{"formula": "MgSb2O2(PO4)2", "sg": "#1", "xc": "r²SCAN", "shear modulus [GPa]": 27.4, "Young's modulus (Y) [GPa]": 70.4, "Poisson coefficient": 0.28, "mass density [g/cm^3]": 3.88, "bulk modulus −V(∂P/∂V) [GPa]": 48.4, "universal anisotropic index": 2.0}